Relaxed structures from a DFT study of interstitial O at the Σ5 (310)[001] symmetric tilt grain boundary in θ-CuAl2

They can include metastable forms and reference structures, such as a clean host or a free molecule. Learned potentials proposed many of the starting structures, and made any amorphous part.

A slab (112 Al, 56 Cu and 1 O atoms), relaxed in r2SCAN with the first 28 atoms held:
169
Lattice="9.5995 0 0 -2.3999 9.4891 0 0 0 38.23" pbc="T T F"
Cu -1.171 4.779 16.171
Cu 1.175 4.779 16.171
Cu 3.628 4.779 16.171
Cu 5.974 4.779 16.171
Al 2.402 2.585 16.505
Al 7.201 2.585 16.505
Al 0.002 8.845 16.641
Al 4.801 8.845 16.641
Al 0.002 6.408 18.136
Al 4.801 6.408 18.136
Cu 1.198 1.093 18.152
Cu 3.605 1.093 18.152
Cu 5.998 1.093 18.152
Cu 8.405 1.093 18.152
Al 0.002 3.423 18.158
Al 4.801 3.423 18.158
Al 2.402 5.254 18.166
Al 7.201 5.254 18.166
Al 2.402 8.339 18.163
Al 7.201 8.339 18.163
Al 0.002 8.835 19.67
Al 4.801 8.835 19.67
Al 2.402 2.576 19.808
Al 7.201 2.576 19.808
Cu -1.171 4.767 20.154
Cu 1.176 4.767 20.154
Cu 3.628 4.767 20.154
Cu 5.975 4.767 20.154
Al 2.411 0.14 6.519
Al 7.212 0.138 6.518
Al 0.005 6.917 6.595
Al 4.809 6.916 6.594
Cu -1.18 4.747 6.795
Cu 1.2 4.749 6.792
Cu 3.62 4.748 6.796
Cu 6 4.748 6.793
Al 2.412 8.763 7.141
Al 7.213 8.761 7.143
Al 0.01 2.616 7.186
Al 4.809 2.618 7.189
Al 2.412 6.342 8.289
Al 7.211 6.341 8.29
Al 2.408 3.214 8.35
Al 7.208 3.213 8.351
Cu 1.214 0.978 8.629
Cu 3.604 0.978 8.629
Cu 6.014 0.978 8.629
Cu 8.404 0.978 8.629
Al 0.015 5.064 9.024
Al 4.814 5.064 9.025
Al 0.011 8.249 8.979
Al 4.81 8.248 8.979
Al 0.004 2.602 10.168
Al 4.804 2.602 10.169
Al 2.41 8.93 10.277
Al 7.21 8.93 10.279
Cu -1.191 6.697 10.548
Cu 1.216 6.697 10.548
Cu 3.609 6.697 10.548
Cu 6.016 6.697 10.549
Al 7.21 4.45 10.76
Al 2.411 4.45 10.76
Al 2.407 1.224 10.881
Al 7.206 1.225 10.881
Al 0.007 5.126 12.143
Al 4.807 5.126 12.143
Al 0.008 8.322 12.116
Al 4.807 8.323 12.116
Cu 1.206 2.884 12.401
Cu 3.602 2.884 12.404
Cu 6.005 2.884 12.401
Cu 8.402 2.885 12.404
Al 0.004 0.637 12.691
Al 4.803 0.636 12.689
Al 2.411 6.974 12.778
Al 7.21 6.973 12.78
Al 2.4 4.54 13.943
Al 7.199 4.539 13.943
Al 2.403 1.349 14.066
Al 7.202 1.349 14.065
Cu -1.194 8.601 14.371
Cu 1.201 8.599 14.37
Cu 3.606 8.601 14.37
Cu 6.001 8.598 14.368
Al 0.002 6.338 14.54
Al 4.801 6.337 14.539
Al 0.003 3.155 14.628
Al 4.803 3.155 14.627
Al -0.002 0.768 15.909
Al 4.799 0.77 15.909
Al 2.401 6.983 15.894
Al 7.201 6.983 15.893
Al -0.002 0.755 20.406
Al 4.804 0.757 20.407
Al 2.403 6.973 20.434
Al 7.2 6.97 20.436
Al 0.005 3.141 21.683
Al 4.8 3.144 21.686
Al 0.003 6.323 21.788
Al 4.8 6.323 21.788
Cu -1.192 8.584 21.947
Cu 1.201 8.586 21.952
Cu 3.607 8.585 21.953
Cu 5.999 8.582 21.951
Al 2.404 1.334 22.25
Al 7.201 1.332 22.24
Al 2.4 4.535 22.382
Al 7.199 4.528 22.384
Al 0.004 0.623 23.614
Al 4.801 0.624 23.624
Al 2.411 6.956 23.559
Al 7.205 6.954 23.55
Cu 1.205 2.864 23.9
Cu 3.603 2.875 23.904
Cu 6.001 2.862 23.903
Cu 8.402 2.857 23.895
Al 0.004 5.104 24.173
Al 4.802 5.114 24.181
Al 0.003 8.295 24.203
Al 4.807 8.291 24.21
Al 2.418 1.216 25.416
Al 7.204 1.213 25.426
Al 2.405 4.443 25.529
Al 7.207 4.418 25.538
Cu -1.196 6.665 25.783
Cu 1.211 6.684 25.79
Cu 3.612 6.684 25.827
Cu 6.001 6.665 25.8
Al 7.189 8.9 26.032
Al 0.002 2.609 26.135
Al 2.427 8.924 26.052
Al 4.812 2.632 26.152
Al 0.021 5.031 27.33
Al 4.804 5.037 27.404
Al 0.017 8.271 27.355
Al 4.811 8.191 27.505
Cu 1.216 0.982 27.635
Cu 8.407 0.945 27.662
Cu 3.612 1.002 27.667
Cu 6.019 0.97 27.673
Al 2.418 3.232 27.93
Al 7.194 3.2 27.954
Al 7.207 6.348 28.017
Al 2.399 6.362 28.044
Al -0.014 2.512 29.232
Al 2.415 8.844 29.203
Al 7.267 8.79 29.162
Al 4.819 2.56 29.298
Cu -1.175 4.737 29.568
Cu 1.196 4.745 29.606
Cu 6.025 4.734 29.627
Cu 3.6 4.716 29.661
Al 0.031 7.047 29.669
Al 2.437 0.611 29.882
Al 7.259 0.648 29.899
Al 4.85 6.929 29.922
Al 2.41 2.993 31.022
Al 2.42 6.386 31.035
Al 7.25 6.416 31.008
Al 7.197 3.051 31.134
Cu -1.147 8.537 31.449
Cu 3.673 8.5 31.391
Cu 6.083 8.617 31.408
Cu 1.274 8.538 31.458
Al 5.002 1.189 31.606
Al 0.201 1.292 31.678
Al -0.097 4.134 31.91
O 1.105 2.809 32.312
Al 0.048 6.648 32.45

A slab (112 Al and 56 Cu atoms), relaxed in r2SCAN with the first 28 atoms held:
168
Lattice="9.5995 0 0 -2.3999 9.4891 0 0 0 38.23" pbc="T T F"
Cu -1.171 4.779 16.171
Cu 1.175 4.779 16.171
Cu 3.628 4.779 16.171
Cu 5.974 4.779 16.171
Al 2.402 2.585 16.505
Al 7.201 2.585 16.505
Al 0.002 8.845 16.641
Al 4.801 8.845 16.641
Al 0.002 6.408 18.136
Al 4.801 6.408 18.136
Cu 1.198 1.093 18.152
Cu 3.605 1.093 18.152
Cu 5.998 1.093 18.152
Cu 8.405 1.093 18.152
Al 0.002 3.423 18.158
Al 4.801 3.423 18.158
Al 2.402 5.254 18.166
Al 7.201 5.254 18.166
Al 2.402 8.339 18.163
Al 7.201 8.339 18.163
Al 0.002 8.835 19.67
Al 4.801 8.835 19.67
Al 2.402 2.576 19.808
Al 7.201 2.576 19.808
Cu -1.171 4.767 20.154
Cu 1.176 4.767 20.154
Cu 3.628 4.767 20.154
Cu 5.975 4.767 20.154
Al 2.406 0.142 6.519
Al 7.206 0.14 6.519
Al 0.015 6.918 6.594
Al 4.813 6.916 6.593
Cu -1.177 4.75 6.793
Cu 1.203 4.749 6.791
Cu 3.622 4.75 6.794
Cu 6.003 4.75 6.792
Al 2.408 8.762 7.14
Al 7.209 8.762 7.141
Al 0.012 2.618 7.185
Al 4.811 2.619 7.188
Al 2.409 3.214 8.349
Al 7.209 3.214 8.349
Al 2.413 6.342 8.289
Al 7.213 6.343 8.289
Cu 1.212 0.979 8.629
Cu 3.603 0.979 8.628
Cu 6.012 0.978 8.629
Cu 8.402 0.979 8.627
Al 0.016 5.065 9.023
Al 4.816 5.065 9.024
Al 0.01 8.249 8.979
Al 4.809 8.248 8.978
Al 0.003 2.604 10.167
Al 4.803 2.603 10.168
Al 2.409 8.93 10.277
Al 7.209 8.931 10.278
Cu -1.191 6.697 10.547
Cu 1.216 6.698 10.548
Cu 3.61 6.697 10.548
Cu 6.016 6.698 10.549
Al 2.411 4.451 10.76
Al 7.211 4.451 10.76
Al 2.405 1.225 10.88
Al 7.205 1.226 10.88
Al 0.007 5.128 12.144
Al 4.807 5.127 12.144
Al 0.008 8.323 12.115
Al 4.807 8.324 12.115
Cu 1.205 2.886 12.4
Cu 3.602 2.885 12.404
Cu 6.005 2.885 12.4
Cu 8.402 2.885 12.403
Al 0.004 0.638 12.69
Al 4.804 0.637 12.689
Al 2.411 6.974 12.778
Al 7.211 6.974 12.779
Al 2.399 4.54 13.942
Al 7.199 4.54 13.942
Al 2.403 1.35 14.065
Al 7.202 1.351 14.065
Cu -1.194 8.602 14.37
Cu 1.201 8.6 14.369
Cu 3.606 8.602 14.37
Cu 6 8.6 14.368
Al 0.002 6.338 14.54
Al 4.801 6.338 14.54
Al 0.002 3.155 14.627
Al 4.802 3.156 14.627
Al -0.001 0.77 15.909
Al 4.799 0.771 15.908
Al 2.401 6.984 15.894
Al 7.201 6.983 15.892
Al -0.001 0.756 20.406
Al 4.802 0.757 20.408
Al 2.4 6.973 20.434
Al 7.198 6.97 20.435
Al 0.002 3.142 21.683
Al 4.8 3.145 21.688
Al -0.001 6.326 21.783
Al 4.8 6.324 21.787
Cu -1.197 8.588 21.946
Cu 1.196 8.588 21.951
Cu 3.604 8.586 21.951
Cu 5.996 8.584 21.954
Al 2.398 1.337 22.248
Al 7.196 1.334 22.244
Al 2.398 4.537 22.383
Al 7.197 4.527 22.381
Al 7.202 6.953 23.547
Al 0.001 0.624 23.621
Al 4.796 0.626 23.623
Al 2.403 6.963 23.556
Cu 1.199 2.869 23.903
Cu 3.596 2.873 23.907
Cu 5.998 2.863 23.907
Cu 8.397 2.86 23.898
Al -0.003 5.108 24.166
Al 4.799 5.112 24.179
Al -0.003 8.302 24.205
Al 4.8 8.3 24.208
Al 2.402 1.218 25.426
Al 7.199 1.214 25.434
Al 2.396 4.44 25.539
Al 7.205 4.423 25.539
Cu -1.201 6.668 25.779
Cu 1.203 6.681 25.79
Cu 3.605 6.687 25.806
Cu 5.998 6.673 25.794
Al 2.414 8.925 26.046
Al 7.184 8.911 26.037
Al -0.009 2.61 26.139
Al 4.804 2.615 26.148
Al 0.005 5.029 27.336
Al 4.803 5.037 27.361
Al 0.002 8.273 27.353
Al 4.803 8.209 27.475
Cu 1.199 0.983 27.658
Cu 3.597 0.994 27.673
Cu 6.004 0.971 27.689
Cu 8.395 0.96 27.676
Al 2.398 3.218 27.946
Al 7.205 3.208 27.96
Al 2.394 6.372 28.029
Al 7.207 6.363 28.015
Al 2.368 8.842 29.209
Al 7.215 8.801 29.182
Al 0.005 2.507 29.284
Al 4.804 2.573 29.29
Cu -1.18 4.748 29.609
Cu 1.191 4.736 29.603
Cu 3.599 4.751 29.588
Cu 6.003 4.753 29.59
Al -0.011 7.038 29.653
Al 2.365 0.599 29.919
Al 7.204 0.64 29.927
Al 4.796 6.955 29.885
Al 2.474 3.022 31.034
Al 7.152 3.053 31.033
Al 2.403 6.379 31.014
Al 7.182 6.399 31.005
Cu 3.584 8.53 31.4
Cu 5.996 8.55 31.401
Cu -1.221 8.498 31.471
Cu 1.188 8.466 31.456
Al 4.727 1.182 31.595
Al -0.004 1.227 31.663
Al 0.019 3.931 31.858
Al -0.019 6.5 32.372

A slab (112 Al and 56 Cu atoms), relaxed in r2SCAN with the first 28 atoms held:
168
Lattice="9.5995 0 0 -2.3999 9.4891 0 0 0 38.23" pbc="T T F"
Cu -1.171 4.779 16.171
Cu 1.175 4.779 16.171
Cu 3.628 4.779 16.171
Cu 5.974 4.779 16.171
Al 2.402 2.585 16.505
Al 7.201 2.585 16.505
Al 0.002 8.845 16.641
Al 4.801 8.845 16.641
Al 0.002 6.408 18.136
Al 4.801 6.408 18.136
Cu 1.198 1.093 18.152
Cu 3.605 1.093 18.152
Cu 5.998 1.093 18.152
Cu 8.405 1.093 18.152
Al 0.002 3.423 18.158
Al 4.801 3.423 18.158
Al 2.402 5.254 18.166
Al 7.201 5.254 18.166
Al 2.402 8.339 18.163
Al 7.201 8.339 18.163
Al 0.002 8.835 19.67
Al 4.801 8.835 19.67
Al 2.402 2.576 19.808
Al 7.201 2.576 19.808
Cu -1.171 4.767 20.154
Cu 1.176 4.767 20.154
Cu 3.628 4.767 20.154
Cu 5.975 4.767 20.154
Al 2.412 0.141 6.518
Al 7.211 0.141 6.518
Al 0.01 6.915 6.589
Al 4.809 6.915 6.589
Cu -1.178 4.748 6.791
Cu 1.202 4.749 6.789
Cu 3.622 4.748 6.791
Cu 6.002 4.748 6.789
Al 2.413 8.762 7.14
Al 7.213 8.762 7.14
Al 0.011 2.616 7.183
Al 4.811 2.616 7.183
Al 2.409 3.214 8.347
Al 7.209 3.214 8.347
Al 2.413 6.341 8.287
Al 7.213 6.341 8.287
Cu 1.214 0.978 8.628
Cu 3.605 0.978 8.628
Cu 6.014 0.978 8.628
Cu 8.404 0.978 8.628
Al 0.017 5.065 9.021
Al 4.816 5.065 9.021
Al 0.011 8.247 8.976
Al 4.811 8.247 8.976
Al 0.004 2.603 10.166
Al 4.804 2.603 10.166
Al 2.411 8.93 10.276
Al 7.21 8.93 10.276
Cu -1.19 6.697 10.547
Cu 1.217 6.697 10.547
Cu 3.61 6.697 10.547
Cu 6.017 6.697 10.547
Al 2.412 4.451 10.758
Al 7.212 4.45 10.758
Al 2.406 1.225 10.88
Al 7.206 1.225 10.88
Al 0.007 5.127 12.143
Al 4.807 5.127 12.143
Al 0.009 8.323 12.115
Al 4.808 8.323 12.115
Cu 1.205 2.885 12.4
Cu 3.602 2.885 12.403
Cu 6.005 2.885 12.4
Cu 8.402 2.885 12.403
Al 0.004 0.637 12.689
Al 4.804 0.637 12.689
Al 2.412 6.974 12.778
Al 7.211 6.974 12.778
Al 2.4 4.54 13.943
Al 7.199 4.54 13.943
Al 2.403 1.35 14.064
Al 7.202 1.35 14.064
Cu -1.193 8.602 14.369
Cu 1.201 8.6 14.368
Cu 3.606 8.602 14.369
Cu 6.001 8.6 14.368
Al 0.002 6.339 14.54
Al 4.802 6.339 14.54
Al 0.003 3.155 14.627
Al 4.802 3.155 14.627
Al -0.001 0.77 15.909
Al 4.799 0.77 15.909
Al 2.401 6.984 15.893
Al 7.201 6.984 15.893
Al 0.001 0.748 20.407
Al 4.801 0.748 20.407
Al 2.4 6.972 20.434
Al 7.2 6.972 20.434
Al 0.004 3.139 21.677
Al 4.804 3.139 21.677
Al 0.001 6.321 21.791
Al 4.801 6.321 21.791
Cu -1.194 8.581 21.954
Cu 1.199 8.581 21.957
Cu 3.606 8.581 21.954
Cu 5.998 8.581 21.957
Al 2.402 1.327 22.244
Al 7.202 1.328 22.244
Al 2.401 4.53 22.381
Al 7.2 4.53 22.381
Al 0.005 0.617 23.631
Al 4.804 0.617 23.631
Al 2.407 6.955 23.565
Al 7.207 6.955 23.565
Cu 1.206 2.86 23.894
Cu 3.603 2.863 23.893
Cu 6.005 2.861 23.894
Cu 8.402 2.863 23.893
Al 0.004 5.108 24.183
Al 4.804 5.108 24.183
Al 0.002 8.298 24.217
Al 4.802 8.298 24.217
Al 2.408 1.219 25.433
Al 7.208 1.219 25.433
Al 2.406 4.425 25.535
Al 7.206 4.425 25.536
Cu -1.191 6.675 25.813
Cu 1.207 6.675 25.809
Cu 3.609 6.675 25.813
Cu 6.006 6.675 25.809
Al 0.006 2.603 26.124
Al 4.806 2.603 26.123
Al 2.408 8.914 26.05
Al 7.208 8.914 26.051
Al 0.009 5.013 27.339
Al 4.809 5.013 27.339
Al 0.012 8.229 27.452
Al 4.811 8.229 27.451
Cu 1.214 0.977 27.672
Cu 3.605 0.977 27.67
Cu 6.014 0.978 27.672
Cu 8.405 0.978 27.67
Al 2.406 3.212 27.943
Al 7.206 3.212 27.944
Al 2.406 6.377 28.047
Al 7.205 6.376 28.048
Al 0.006 2.527 29.246
Al 4.806 2.527 29.246
Al 2.412 8.836 29.191
Al 7.211 8.836 29.191
Cu -1.189 4.748 29.589
Cu 1.202 4.748 29.588
Cu 3.611 4.748 29.588
Cu 6.001 4.748 29.588
Al 2.409 0.63 29.932
Al 7.209 0.631 29.932
Al 0.005 6.981 29.866
Al 4.805 6.982 29.865
Al 2.405 6.386 31.031
Al 7.205 6.386 31.032
Al 2.411 3.05 31.088
Al 7.21 3.052 31.09
Cu -1.204 8.519 31.421
Cu 1.217 8.519 31.419
Cu 3.596 8.52 31.421
Cu 6.017 8.519 31.419
Al 0.005 1.197 31.63
Al 4.803 1.198 31.63
Al 0.013 3.914 31.704
Al 4.811 3.915 31.704
